DFT results

Task: estimate the DFT-HSE06 result for CdI2-type MgI<sub>2</sub>.
Answer: calculated E<sub>g</sub>^dir 4.74 eV, calculated band gap with SOC 4.09 eV and calculated min. direct gap (incl. SOC) 4.37 eV

Task: estimate the r2SCAN+U result for MnPo2O6 [P21/c].
Answer: conduction-band effective mass along b 0.99 m_0, electron m* at 2° relative to the a axis 1.2 m_0 and electron mass 2° off the ab-plane normal 1.4 m_0

Q: What does r2SCAN+rVV10 give for Cu(NH<sub>3</sub>)<sub>2</sub>CO<sub>3</sub> [No. 14]?
A: The bulk-to-shear modulus ratio is 2.15, the longitudinal speed of sound is 4.44 km/s, the shear-wave speed c<sub>s</sub> is 2.38 km/s, the average sound speed v<sub>avg</sub> is 2.66 km/s, the Debye temperature T<sub>D</sub> is 394 K and the amorphous limit of the lattice thermal conductivity is 1.3 W m⁻¹ K⁻¹.

Q: What does DFT-r2SCAN give for Ag3Zn4 [P63/m]?
A: The g(E<sub>F</sub>) is 0.26 per eV per atom.

Task: estimate the DFT-r2SCAN result for PdCu<sub>2</sub>Au [No. 59].
Answer: ε′(633 nm) -9.5 and imaginary dielectric function ε<sub>2</sub>(633 nm) 15

Task: estimate the DFT-r2SCAN result for TlGa<sub>2</sub>F<sub>9</sub> [No. 150].
Answer: number of electrons in occupied 4p states per Ga atom 0.6, VBM-referenced center of mass of the occupied Ga 4p partial DOS -2.80 eV, number of electrons in occupied 2p states per F atom 5.6 and VBM-referenced center of mass of the occupied F 2p partial DOS -1.33 eV

Q: What does DFT-r2SCAN give for Ti<sub>27</sub>CuP<sub>16</sub> [No. 8]?
A: The Fermi-level DOS projected onto Ti 3d orbitals (per eV per Ti atom) is 0.89, the Fermi-level DOS projected onto Cu 3d orbitals (per eV per Cu atom) is 0.12 and the Fermi-level DOS projected onto P 3p orbitals (per eV per P atom) is 0.062.

Task: estimate the r2SCAN+U result for Ce<sub>2</sub>Cl<sub>5</sub>F<sub>2</sub> [No. 65].
Answer: mean Bader atomic volume of cerium 17.7 Å^3, mean Bader atomic volume of chlorine 32.8 Å^3 and mean Bader atomic volume of fluorine 18.0 Å^3